Q: What does DFT (r2SCAN) give for Na2NbCl2Br4 (C2/m)?
A: The theoretical Eg is 0.00 eV.